{"formula": "RbCeNbO5", "sg": "C2/c", "xc": "r2SCAN", "CB1–CB2 separation [eV]": 0.00, "hole effective mass [m_0]": 1.7, "hole density-of-states effective mass [m_0]": 5.2, "300 K effective density of valence-band states N_V [cm^-3]": 2.9e+20, "energy separation between the two highest valence bands [eV]": 0.55}
{"formula": "PdGeSe", "sg": "#29", "xc": "r2SCAN", "minimum Ge–Se interatomic distance [Å]": 2.46, "minimum Pd–Ge interatomic distance [Å]": 2.48}
{"formula": "Zr₃Rh₂Si₄", "sg": "#12", "xc": "r2SCAN", "rhodium electric field gradient (V_zz) [×10²¹ V/m²]": 4.74, "(V_xx − V_yy)/V_zz at the Rh site": 0.67}
{"formula": "Sc₆GeTe₃S₂", "sg": "#12", "xc": "r2SCAN", "absorption cross section per unit volume of a small sphere in water from 400 to 700 nm [μm²/μm³]": 17, "absorption cross section per unit volume of a small sphere in water from 700 to 1350 nm [μm²/μm³]": 10}
{"formula": "LaYNi₂Si₄", "sg": "#38", "xc": "r2SCAN", "ΔE_f [eV/atom]": -0.84}
{"formula": "YMo₂Ga₂", "sg": "#139", "xc": "r2SCAN", "mean Bader basin volume V_Bader of Y [Å3]": 15.4, "mean Bader basin volume V_Bader of Mo [Å3]": 18.6, "mean Bader basin volume V_Bader of Ga [Å3]": 19.1}
{"formula": "Y₄GeAs₃", "sg": "#221", "xc": "r2SCAN", "modulus of elasticity in shear [GPa]": 47.3, "Young's modulus [GPa]": 118, "transverse contraction ratio": 0.25, "density [g/cm^3]": 5.46, "bulk modulus [GPa]": 78.8, "elastic anisotropy index Aᵁ": 0.82}
{"formula": "Ra₅SrS₆", "sg": "#12", "xc": "r2SCAN+rVV10", "strontium electric field gradient (V_zz) [×10²¹ V/m²]": -0.23, "(V_xx − V_yy)/V_zz at the Sr site": 0.68, "size of the Sr NMR quadrupolar coupling C_Q [MHz]": 1.69, "highest ν_NQR(Sr) [MHz]": 0.272}
{"formula": "Zr2Mo4Ga3C3", "sg": "C2/c", "xc": "r2SCAN", "ΔE_f [eV/atom]": -0.46}
{"formula": "C₂₆H₂₄CoN₂O₁₂", "sg": "#2", "xc": "r2SCAN+rVV10", "nitrogen electric field gradient (V_zz) [×10²¹ V/m²]": -7.11, "(V_xx − V_yy)/V_zz at the N site": 0.18, "size of the N NMR quadrupolar coupling C_Q [MHz]": 3.52, "highest ν_NQR(N) [MHz]": 2.80, "cobalt electric field gradient (V_zz) [×10²¹ V/m²]": -11.7, "(V_xx − V_yy)/V_zz at the Co site": 0.90}
{"formula": "Cu₂AsS₃", "sg": "#9", "xc": "r2SCAN", "modulus of elasticity in shear [GPa]": 16.7, "Young's modulus [GPa]": 45.7, "transverse contraction ratio": 0.37, "density [g/cm^3]": 4.41, "bulk modulus [GPa]": 52.3, "elastic anisotropy index Aᵁ": 4.3}
{"formula": "CaSb2F12", "sg": "C2", "xc": "r2SCAN+rVV10", "Sb 5s orbital occupancy per atom": 0.6, "Sb 5s-band center vs. VBM (occupied states) [eV]": -6.78, "Sb 5p orbital occupancy per atom": 0.8, "Sb 5p-band center vs. VBM (occupied states) [eV]": -3.56, "F 2p orbital occupancy per atom": 5.6, "F 2p-band center vs. VBM (occupied states) [eV]": -1.55}
{"formula": "La₂MgPd₃P₄", "sg": "#115", "xc": "r2SCAN", "ΔE_f [eV/atom]": -1.06}
{"formula": "Sr₂CuRhO₆", "sg": "#87", "xc": "r2SCAN", "size of the Cu NMR quadrupolar coupling C_Q [MHz]": 24.7, "highest ν_NQR(Cu) [MHz]": 12.3, "rhodium electric field gradient (V_zz) [×10²¹ V/m²]": 5.30, "(V_xx − V_yy)/V_zz at the Rh site": 0.00}
{"formula": "K2Pd3Ag", "sg": "R-3m", "xc": "r2SCAN", "unscreened free-electron (Drude) plasma energy [eV]": 3.53, "lowest of the three principal unscreened plasma energies [eV]": 2.41, "localized surface plasmon resonance quality factor −ε_1/ε_2 at 633 nm": 0.02, "total solar absorptance of an opaque surface [%]": 50, "visible light transmittance of a 10 nm film [%]": 32, "width of the hyperbolic frequency range [eV]": 0.00}
{"formula": "Pu₃Pd₄", "sg": "#148", "xc": "r2SCAN", "average Pu Bader charge [e]": 1.32, "average Pd Bader charge [e]": -0.99}
{"formula": "FeCoGaAl", "sg": "Pmmm", "xc": "r2SCAN", "gallium electric field gradient (V_zz) [×10²¹ V/m²]": -2.11, "(V_xx − V_yy)/V_zz at the Ga site": 0.80, "size of the Ga NMR quadrupolar coupling C_Q [MHz]": 8.73, "highest ν_NQR(Ga) [MHz]": 4.81, "aluminum electric field gradient (V_zz) [×10²¹ V/m²]": 0.88, "(V_xx − V_yy)/V_zz at the Al site": 0.96}
{"formula": "CoRuAsO6", "sg": "P-31c", "xc": "HSE06", "largest sphere-integrated Co moment magnitude [Bohr magnetons]": 2.66, "largest sphere-integrated Ru moment magnitude [Bohr magnetons]": 1.57, "largest sphere-integrated O moment magnitude [Bohr magnetons]": 0.10}
{"formula": "Sc₆CP₂Se₃", "sg": "#12", "xc": "r2SCAN", "elastic tensor component C46 [GPa]": -5.2}
{"formula": "HfTi₅Ru₄", "sg": "#123", "xc": "r2SCAN", "hafnium electric field gradient (V_zz) [×10²¹ V/m²]": 3.32, "(V_xx − V_yy)/V_zz at the Hf site": 0.00, "size of the Hf NMR quadrupolar coupling C_Q [MHz]": 270, "highest ν_NQR(Hf) [MHz]": 57.9}
{"formula": "MgPtNpO6", "sg": "P-31c", "xc": "r2SCAN", "net magnetic moment μ [Bohr magnetons per atom]": 0.11}
{"formula": "SrCu₂Ag₃", "sg": "#191", "xc": "r2SCAN", "elastic tensor component C11 [GPa]": 110, "elastic tensor component C12 [GPa]": 57.2, "elastic tensor component C13 [GPa]": 61.8, "elastic tensor component C33 [GPa]": 133, "elastic tensor component C44 [GPa]": 31.4}
{"formula": "Mg₅Pd₄Zn", "sg": "#123", "xc": "r2SCAN", "mean atomic volume [Å³ per atom]": 16.0}
{"formula": "MnAl₂AsO₈", "sg": "#65", "xc": "r2SCAN+U", "Mn 3d orbital occupancy per atom": 4.7, "occupied Mn 3d band centre relative to E_F [eV]": -4.07, "Al 3p orbital occupancy per atom": 0.6, "occupied Al 3p band centre relative to E_F [eV]": -4.19, "As 4s orbital occupancy per atom": 0.7, "occupied As 4s band centre relative to E_F [eV]": -9.79}